Crystal & Symmetry & Case & Functional & Remark & Result \\
\hline
Rb2PdF6 & P-3m1 & - & r2SCAN+D3(BJ) & doubtful & electron effective mass m* 3.99 m₀ \\
Li2ScTlS2Se2 & P1 & -2.25% uniaxial strain along [010] & DFT-PBEsol & - & wavenumber of the lowest-lying optical phonon at the Brillouin zone centre (negative if imaginary) 55.79 cm^-1 \\
ordered Sn$_{0.125}$Ge$_{0.25}$Si$_{0.625}$ & P-42m, #111 & -1% [001] uniaxial strain & DFT-PBEsol & - & theoretical band gap 0.00 eV \\
MgCd$_7$SSe$_7$ & P3m1, #156 & (0001) plane strained biaxially by -1% & PET-OMAD-S+D3(BJ) (machine-learned potential) & without LO-TO splitting & highest phonon wavenumber at q = 0 (without LO–TO splitting) 314 cm^-1 \\
Sr$_4$MnCuO$_6$ & C2/m, #12 & - & DFT-PBEsol & - & ΔH$_f$ -2.30 eV atom⁻¹ \\
H$_4$GeNCl$_3$ & R3, #146 & at a pressure of 0.5 GPa & HSE06+D3 & without LO-TO splitting & highest phonon wavenumber at q = 0 (without LO–TO splitting) 3452 cm^-1 \\
HfZr5Al3N3 & Cm & - & PET-OMat-S (machine-learned potential) & without LO-TO splitting & highest phonon wavenumber at q = 0 (without LO–TO splitting) 511 cm^-1 \\
Hg$_2$Zn$_3$S$_2$Te$_3$ & R3m, #160 & - & DFT (r2SCAN) & - & ΔH$_f$ -0.44 eV atom⁻¹ \\
Ta3MoGe2C2 & P3m1 & - & MACE-MPA-0 (machine-learned potential) & - & wavenumber of the lowest-lying optical phonon at the Brillouin zone centre (negative if imaginary) 63.05 cm^-1 \\
BaCdBiF & P4/nmm, #129 & - & hybrid DFT (HSE06) & - & theoretical band gap 0.80 eV \\
TaW$_2$ & Cmmm, #65 & - & DFT-PBEsol & - & electron-phonon coupling strength λ 0.184; electronic mean free path at T = 300 K 24.03 nm \\
Ni$_2$AgSb & Fm-3m, #225 & - & hybrid DFT (HSE06) & - & theoretical band gap 0.00 eV \\